Relaxed structures from a DFT study of interstitial C at the Si core of the 90° Shockley partial in SiC (F-43m)

They can include metastable forms and reference structures, such as a clean host or a free molecule. Learned potentials proposed many of the starting structures, and made any amorphous part.

The defect in the dipole's cell (C289Si288, charge -2), relaxed in r2SCAN:
577
Lattice="15.0888 -15.1411 0.0158 16.9147 15.1411 -0.0209 0 0 12.3218" pbc="T T T"
Si 17.476 -12.293 0.021
C 12.054 -10.414 0.013
C 17.402 -10.405 0.018
Si 13.837 -9.776 0.012
Si 19.158 -9.756 0.029
C 8.44 -7.889 0.015
C 13.82 -7.883 0.008
C 19.139 -7.879 0.019
Si 15.605 -7.253 0.008
Si 20.905 -7.256 0.023
Si 10.236 -7.238 0.013
C 20.923 -5.382 0.014
C 10.262 -5.333 0.014
Si 22.694 -4.785 0.024
Si 6.597 -4.704 0.008
Si 12.078 -4.708 0.007
Si 17.425 -4.735 0.002
C 22.749 -2.9 0.021
C 27.844 -2.914 0.003
C 12.179 -2.82 0.006
Si 8.318 -2.163 0.011
C 27.27 2.158 0.003
C 5.889 2.252 0.004
Si 29.046 2.832 -0.006
Si 7.592 2.963 0.01
C 18.159 4.734 -0.005
C 23.55 4.679 0.024
C 7.582 4.81 0.004
C 12.879 4.778 0.002
Si 25.351 5.331 0.002
Si 9.35 5.402 0
Si 14.639 5.382 -0.003
Si 19.952 5.352 0
C 9.34 7.254 0.003
C 14.64 7.261 0.002
C 19.966 7.251 -0.002
Si 11.105 7.859 0.019
Si 16.403 7.889 -0.005
Si 21.755 7.883 0.004
C 11.08 9.721 0.046
C 16.362 9.777 -0.009
C 21.725 9.784 -0.008
Si 12.826 10.358 0.002
Si 18.127 10.409 -0.013
Si 23.542 2.755 0.059
Si 24.518 -2.322 0.167
C 25.055 -0.498 0.6
Si 8.86 0.546 1.191
C 26.589 -0.493 1.311
C 13.058 -12.935 1.545
Si 14.823 -12.297 1.55
C 16.49 -7.888 1.55
Si 12.925 -7.249 1.55
C 12.96 -5.354 1.546
C 18.287 -5.373 1.545
C 7.531 -5.326 1.545
Si 9.336 -4.653 1.535
Si 14.765 -4.728 1.54
C 20.144 -2.87 1.536
C 3.802 -2.834 1.543
C 14.878 -2.84 1.532
C 9.342 -2.737 1.52
Si 16.693 -2.205 1.528
Si 11.276 -2.125 1.522
C 22.169 -0.382 1.484
C 11.717 -0.259 1.493
C 16.959 -0.321 1.504
Si 13.494 0.339 1.512
Si 18.768 0.309 1.486
Si 30.184 0.313 1.503
C 3.285 2.215 1.544
C 13.66 2.233 1.531
C 18.968 2.198 1.52
C 8.479 2.338 1.513
Si 26.268 2.73 1.549
Si 15.436 2.85 1.531
Si 20.796 2.802 1.527
Si 10.233 2.961 1.536
C 15.503 4.741 1.536
C 20.848 4.705 1.538
C 26.244 4.666 1.538
C 10.23 4.812 1.543
Si 12.001 5.39 1.544
Si 17.28 5.366 1.535
C 22.661 7.24 1.546
C 17.29 7.258 1.536
Si 13.751 7.878 1.544
Si 19.068 7.884 1.536
C 13.714 9.755 1.545
C 19.031 9.779 1.53
Si 15.463 10.397 1.532
Si 20.81 10.413 1.533
C 15.372 12.284 1.518
Si 17.114 12.929 1.516
C 16.907 14.821 1.505
C 14.741 -10.408 1.551
C 20.048 -10.396 1.562
Si 11.129 -9.799 1.555
Si 16.51 -9.775 1.555
C 11.125 -7.884 1.556
C 21.778 -7.892 1.562
Si 18.261 -7.255 1.554
Si 23.545 -7.292 1.558
Si 7.538 -7.24 1.556
C 23.538 -5.443 1.561
Si 20.06 -4.754 1.55
Si 25.287 -4.836 1.624
Si 21.917 -2.272 1.55
Si 26.961 -2.328 1.55
Si 5.589 -2.188 1.556
C 5.327 -0.291 1.573
Si 3.505 0.324 1.553
Si 5.025 2.863 1.555
Si 22.653 5.324 1.564
Si 6.712 5.385 1.556
C 11.992 7.254 1.555
C 25.259 -2.992 1.712
C 24.384 2.107 1.652
Si 23.916 0.233 1.863
C 9.228 -0.226 2.759
C 14.33 -0.306 3.05
C 19.548 -0.336 3.049
C 29.279 -0.336 3
Si 21.337 0.268 3.014
Si 27.402 0.266 2.956
Si 10.914 0.419 3.037
Si 14.463 12.917 3.05
C 15.726 -12.93 3.088
Si 17.482 -12.296 3.095
C 12.05 -10.421 3.09
C 17.402 -10.411 3.094
Si 13.834 -9.78 3.089
Si 19.16 -9.776 3.099
C 8.438 -7.886 3.097
C 13.82 -7.887 3.088
C 19.134 -7.899 3.093
Si 15.604 -7.255 3.087
Si 20.895 -7.28 3.096
Si 10.228 -7.217 3.094
C 15.64 -5.367 3.081
C 20.9 -5.421 3.09
C 10.241 -5.288 3.089
Si 22.664 -4.846 3.094
Si 6.613 -4.679 3.082
Si 12.066 -4.692 3.077
Si 17.425 -4.735 3.082
C 22.672 -3.019 3.087
C 27.846 -2.901 3.097
C 6.562 -2.792 3.07
C 12.152 -2.8 3.065
C 17.53 -2.85 3.073
Si 2.868 -2.211 3.082
Si 14.016 -2.184 3.065
Si 19.318 -2.223 3.073
Si 8.459 -2.012 3.12
C 2.64 -0.318 3.076
Si 0.837 0.318 3.064
Si 16.12 0.32 3.052
Si 6.168 0.374 3.145
C 5.898 2.249 3.098
C 16.296 2.212 3.067
C 21.661 2.156 3.091
C 27.245 2.164 3.061
C 11.053 2.304 3.08
Si 18.091 2.837 3.065
Si 29.034 2.822 3.058
Si 7.633 2.873 3.107
Si 12.816 2.883 3.073
C 18.161 4.731 3.073
C 23.547 4.679 3.125
C 7.601 4.758 3.09
C 12.865 4.761 3.082
Si 19.955 5.349 3.078
Si 25.351 5.33 3.085
Si 9.349 5.4 3.085
Si 14.631 5.373 3.078
C 19.967 7.249 3.076
C 9.337 7.255 3.088
C 14.634 7.254 3.082
Si 11.107 7.85 3.103
Si 16.399 7.884 3.077
Si 21.757 7.885 3.082
C 11.088 9.703 3.128
C 16.357 9.772 3.073
C 21.732 9.787 3.073
Si 12.824 10.36 3.091
Si 18.121 10.402 3.069
C 18.022 12.292 3.059
Si 23.532 2.758 3.181
Si 24.352 -2.347 3.264
C 7.902 -0.235 3.564
C 23.845 -0.514 3.726
C 22.305 -0.502 4.4
C 26.735 -0.38 4.542
C 13.039 -12.939 4.618
Si 14.812 -12.301 4.623
C 14.736 -10.411 4.629
C 20.046 -10.394 4.64
Si 11.148 -9.775 4.631
Si 16.507 -9.777 4.629
C 11.135 -7.868 4.629
C 16.487 -7.891 4.627
C 21.78 -7.893 4.637
Si 18.257 -7.26 4.628
Si 23.546 -7.287 4.646
Si 7.542 -7.229 4.637
Si 12.929 -7.241 4.624
C 18.284 -5.381 4.623
C 23.54 -5.43 4.647
C 7.538 -5.304 4.63
C 12.961 -5.345 4.616
Si 20.055 -4.768 4.625
Si 14.765 -4.725 4.618
Si 9.344 -4.618 4.638
C 20.131 -2.894 4.616
C 3.799 -2.84 4.623
C 14.874 -2.838 4.608
Si 21.9 -2.328 4.608
Si 26.956 -2.272 4.628
Si 5.587 -2.186 4.606
Si 16.689 -2.204 4.61
Si 11.301 -2.127 4.61
C 5.267 -0.3 4.633
C 11.74 -0.273 4.554
C 16.935 -0.318 4.606
Si 3.472 0.322 4.619
Si 13.501 0.335 4.586
Si 18.739 0.313 4.595
Si 30.15 0.309 4.56
C 3.279 2.216 4.62
C 13.656 2.228 4.611
C 18.953 2.203 4.61
Si 15.433 2.848 4.608
Si 20.776 2.817 4.616
Si 26.339 2.809 4.634
Si 5.019 2.865 4.63
Si 10.218 2.955 4.624
C 15.5 4.738 4.617
C 20.841 4.717 4.623
C 26.279 4.712 4.621
C 10.229 4.806 4.621
Si 22.647 5.338 4.646
Si 6.712 5.38 4.625
Si 11.996 5.386 4.625
Si 17.278 5.362 4.615
C 11.991 7.248 4.639
C 17.288 7.254 4.616
C 22.662 7.252 4.628
Si 13.75 7.871 4.624
Si 19.067 7.88 4.616
C 13.714 9.745 4.625
C 19.028 9.774 4.611
Si 15.459 10.395 4.612
Si 20.808 10.409 4.609
C 15.364 12.285 4.596
Si 17.105 12.928 4.594
C 16.877 14.82 4.564
Si 25.296 -4.827 4.683
C 25.275 -2.974 4.737
C 9.373 -2.661 4.674
C 24.558 2.141 4.737
C 8.479 2.34 4.697
Si 24.988 0.26 4.948
Si 8.645 0.505 5.077
Si 21.511 0.259 6.043
Si 10.861 0.476 5.993
C 12.177 -2.81 6.143
Si 14.02 -2.195 6.147
Si 19.329 -2.221 6.146
C 2.595 -0.317 6.139
C 14.291 -0.312 6.143
C 19.636 -0.34 6.093
C 29.361 -0.339 6.119
Si 0.804 0.317 6.134
Si 16.091 0.321 6.143
Si 27.567 0.265 6.076
C 21.693 2.157 6.132
Si 18.082 2.839 6.149
Si 18.12 10.402 6.149
C 18.018 12.292 6.14
Si 14.468 12.907 6.138
C 15.711 -12.93 6.162
Si 17.465 -12.291 6.166
C 12.055 -10.413 6.171
C 17.398 -10.403 6.169
Si 13.837 -9.776 6.17
Si 19.155 -9.756 6.168
C 8.44 -7.882 6.178
C 13.82 -7.882 6.166
C 19.138 -7.879 6.167
Si 15.605 -7.253 6.166
Si 20.905 -7.259 6.173
Si 10.233 -7.227 6.167
C 15.639 -5.366 6.16
C 20.924 -5.384 6.169
C 10.256 -5.309 6.162
Si 22.694 -4.786 6.183
Si 6.597 -4.697 6.167
Si 12.078 -4.7 6.156
Si 17.426 -4.736 6.161
C 22.749 -2.9 6.181
C 27.842 -2.916 6.164
C 6.514 -2.808 6.167
C 17.533 -2.848 6.151
Si 2.863 -2.206 6.16
Si 8.302 -2.111 6.223
Si 6.013 0.342 6.202
C 5.877 2.246 6.184
C 16.283 2.211 6.151
C 27.269 2.158 6.162
C 11.059 2.325 6.156
Si 23.543 2.756 6.221
Si 29.045 2.832 6.151
Si 7.592 2.94 6.207
Si 12.817 2.886 6.154
C 18.156 4.732 6.157
C 23.551 4.681 6.187
C 7.579 4.795 6.182
C 12.863 4.758 6.162
Si 25.352 5.334 6.165
Si 9.346 5.389 6.168
Si 14.628 5.371 6.159
Si 19.951 5.351 6.161
C 9.338 7.245 6.169
C 19.965 7.249 6.159
C 14.633 7.252 6.164
Si 11.102 7.853 6.182
Si 16.397 7.882 6.157
Si 21.755 7.884 6.164
C 11.078 9.717 6.208
C 16.356 9.77 6.153
C 21.725 9.784 6.155
Si 12.824 10.355 6.164
Si 24.518 -2.322 6.328
C 7.764 -0.278 6.484
C 25.056 -0.498 6.761
C 26.591 -0.493 7.472
C 22.171 -0.382 7.645
C 11.571 -0.266 7.611
Si 18.762 0.308 7.649
C 13.055 -12.935 7.704
Si 14.818 -12.296 7.707
C 14.74 -10.407 7.709
C 20.028 -10.365 7.71
Si 11.131 -9.799 7.712
Si 16.509 -9.773 7.711
C 11.126 -7.882 7.71
C 16.49 -7.888 7.708
C 21.772 -7.876 7.718
Si 18.261 -7.255 7.709
Si 23.543 -7.289 7.718
Si 7.542 -7.232 7.719
Si 12.926 -7.248 7.707
C 12.96 -5.351 7.7
C 18.288 -5.374 7.703
C 23.537 -5.441 7.721
C 7.543 -5.303 7.708
Si 20.06 -4.754 7.707
Si 9.359 -4.659 7.698
Si 14.766 -4.729 7.699
C 20.145 -2.871 7.695
C 3.798 -2.834 7.712
C 14.874 -2.84 7.691
C 9.395 -2.739 7.685
Si 21.918 -2.271 7.711
Si 26.962 -2.328 7.711
Si 11.287 -2.15 7.661
Si 16.69 -2.208 7.689
Si 5.569 -2.144 7.709
C 5.137 -0.282 7.699
C 16.946 -0.323 7.668
Si 3.399 0.33 7.691
Si 13.425 0.339 7.656
Si 30.177 0.312 7.665
C 3.247 2.226 7.694
C 13.638 2.221 7.691
C 18.966 2.198 7.681
Si 26.269 2.73 7.71
Si 15.423 2.843 7.691
Si 20.795 2.803 7.688
Si 4.974 2.908 7.696
Si 10.193 2.898 7.713
C 15.494 4.733 7.698
C 20.849 4.708 7.699
C 26.245 4.666 7.698
C 10.215 4.768 7.709
Si 22.655 5.328 7.726
Si 6.695 5.409 7.708
Si 11.984 5.367 7.706
Si 17.274 5.362 7.696
C 11.985 7.237 7.718
C 22.666 7.249 7.708
C 17.287 7.255 7.698
Si 13.744 7.868 7.706
Si 19.068 7.884 7.697
C 13.709 9.747 7.707
C 19.031 9.778 7.692
Si 15.458 10.392 7.694
Si 20.811 10.419 7.692
C 15.366 12.279 7.68
Si 17.106 12.927 7.678
C 16.893 14.821 7.667
Si 25.287 -4.836 7.785
C 24.385 2.107 7.813
C 8.43 2.332 7.767
C 25.26 -2.992 7.873
Si 23.917 0.233 8.024
Si 8.077 0.526 8.104
Si 27.403 0.266 9.12
C 12.052 -10.421 9.25
Si 13.836 -9.78 9.25
C 13.821 -7.886 9.248
Si 15.606 -7.256 9.248
C 15.64 -5.368 9.242
C 10.253 -5.309 9.249
Si 12.073 -4.7 9.238
Si 17.426 -4.738 9.243
Si 6.649 -4.639 9.248
C 22.672 -3.017 9.247
C 17.53 -2.852 9.233
C 12.153 -2.801 9.224
C 6.637 -2.669 9.241
Si 2.86 -2.201 9.244
Si 14.011 -2.19 9.227
Si 19.318 -2.225 9.233
C 2.604 -0.31 9.247
C 14.271 -0.307 9.201
C 19.547 -0.338 9.208
C 29.281 -0.335 9.166
Si 0.816 0.321 9.233
Si 16.092 0.321 9.207
Si 21.337 0.268 9.174
Si 10.876 0.353 9.222
Si 5.993 0.509 9.157
C 11.025 2.241 9.244
C 16.288 2.21 9.224
C 27.246 2.163 9.222
Si 18.088 2.837 9.224
Si 29.035 2.822 9.219
Si 12.797 2.854 9.238
C 12.85 4.737 9.245
C 18.162 4.733 9.233
Si 25.352 5.328 9.245
Si 9.343 5.405 9.243
Si 14.621 5.361 9.24
Si 19.958 5.356 9.238
C 14.629 7.245 9.243
C 9.337 7.259 9.246
C 19.976 7.262 9.237
Si 16.396 7.88 9.237
Si 21.77 7.902 9.243
C 16.356 9.769 9.234
C 21.758 9.825 9.232
Si 18.121 10.403 9.23
C 18.018 12.292 9.221
Si 14.463 12.917 9.212
C 15.714 -12.928 9.251
Si 17.465 -12.287 9.256
C 17.396 -10.404 9.256
Si 19.15 -9.761 9.261
C 8.441 -7.887 9.256
C 19.13 -7.889 9.254
Si 20.891 -7.268 9.256
Si 10.235 -7.229 9.253
C 20.898 -5.413 9.25
Si 22.663 -4.842 9.254
C 27.845 -2.901 9.259
Si 8.598 -2.116 9.274
C 9.122 -0.295 9.348
C 21.661 2.156 9.251
C 5.812 2.365 9.252
Si 23.532 2.758 9.342
Si 7.562 2.982 9.276
C 23.548 4.68 9.286
C 7.574 4.827 9.258
Si 11.106 7.849 9.263
C 11.088 9.703 9.288
Si 12.824 10.359 9.252
Si 24.352 -2.346 9.425
C 23.845 -0.514 9.887
C 22.305 -0.502 10.56
C 26.735 -0.379 10.705
C 5.296 -0.257 10.744
Si 18.735 0.313 10.749
Si 30.153 0.31 10.73
C 16.884 14.823 10.743
C 13.041 -12.937 10.783
Si 14.813 -12.3 10.791
C 14.736 -10.41 10.793
C 20.033 -10.362 10.814
Si 11.15 -9.779 10.793
Si 16.508 -9.776 10.797
C 11.137 -7.875 10.791
C 16.487 -7.891 10.792
C 21.774 -7.866 10.802
Si 18.258 -7.259 10.795
Si 23.545 -7.278 10.805
Si 7.543 -7.234 10.797
Si 12.93 -7.243 10.787
C 18.284 -5.381 10.787
C 23.541 -5.423 10.806
C 7.546 -5.305 10.791
C 12.961 -5.346 10.78
Si 20.055 -4.767 10.788
Si 25.297 -4.824 10.843
Si 9.366 -4.67 10.81
Si 14.766 -4.726 10.78
C 20.131 -2.894 10.778
C 3.817 -2.82 10.776
C 9.407 -2.751 10.84
C 14.871 -2.838 10.769
Si 21.9 -2.328 10.769
Si 26.957 -2.271 10.789
Si 11.325 -2.153 10.801
Si 16.686 -2.205 10.769
Si 5.6 -2.144 10.767
C 11.704 -0.293 10.769
C 16.926 -0.319 10.755
Si 3.477 0.339 10.767
Si 13.481 0.327 10.77
C 3.262 2.227 10.785
C 13.656 2.221 10.772
C 18.952 2.203 10.768
C 8.442 2.359 10.799
Si 15.435 2.846 10.768
Si 20.775 2.817 10.775
Si 26.34 2.808 10.795
Si 4.984 2.908 10.804
Si 10.213 2.941 10.778
C 15.501 4.737 10.776
C 20.842 4.718 10.783
C 26.28 4.709 10.781
C 10.223 4.799 10.776
Si 22.647 5.338 10.806
Si 6.696 5.419 10.796
Si 11.994 5.382 10.787
Si 17.28 5.364 10.774
C 11.99 7.247 10.799
C 17.291 7.257 10.776
C 22.663 7.255 10.788
Si 13.75 7.87 10.785
Si 19.072 7.886 10.776
C 13.715 9.745 10.785
C 19.037 9.783 10.769
Si 15.46 10.397 10.772
Si 20.818 10.426 10.77
C 15.366 12.287 10.758
Si 17.106 12.93 10.757
C 25.275 -2.972 10.897
Si 8.762 0.542 10.948
C 24.559 2.14 10.898
Si 24.987 0.26 11.109
C 19.635 -0.34 12.25
Si 21.51 0.259 12.202
Si 27.567 0.265 12.239
C 15.721 -12.929 12.331
C 15.639 -5.365 12.323
C 6.517 -2.814 12.316
C 17.533 -2.847 12.311
Si 2.879 -2.202 12.321
Si 14.021 -2.193 12.315
Si 19.329 -2.221 12.307
C 2.66 -0.31 12.32
C 7.808 -0.303 12.269
C 14.316 -0.312 12.301
C 29.361 -0.338 12.284
Si 0.836 0.32 12.308
Si 16.103 0.322 12.299
Si 6.078 0.358 12.318
Si 10.913 0.538 12.282
C 16.29 2.212 12.31
C 21.692 2.156 12.292
C 11.098 2.385 12.31
Si 18.086 2.841 12.308
Si 12.846 2.911 12.314
C 18.03 12.3 12.297
Si 14.469 12.909 12.3
